First-principles data

Task: estimate the binary-encounter-Bethe (BEB) theory on G0W0 levels//ωB97X-D3(BJ) result for gaseous CaMe2 (name: dimethylcalcium) (remark: this method missed its lab check).
Answer: σ<sub>max</sub> (total electron-impact ionization) 12.1 Å²

Q: What does binary-encounter-Bethe (BEB) theory on G0W0 levels//ωB97X-D3(BJ) give for gaseous AlCl2(hmds) (name: (bis(trimethylsilyl)amido)dichloroaluminium) (remark: this method missed its lab check)?
A: The σ<sub>max</sub> (total electron-impact ionization) is 37.0 Å².

Task: estimate the binary-encounter-Bethe (BEB) theory on Hartree-Fock orbitals with an ωB97M-V threshold result for gaseous GeH2(iPr) (name: dihydrido(isopropyl)germanium) (remark: this method missed its lab check).
Answer: σ<sub>max</sub> (total electron-impact ionization) 12.5 Å²

Q: What does binary-encounter-Bethe (BEB) theory on Hartree-Fock orbitals with an ωB97M-V threshold give for gaseous CFBrI2 (name: bromofluorodiiodomethane) (remark: this method missed its lab check)?
A: The σ<sub>max</sub> (total electron-impact ionization) is 15.8 Å².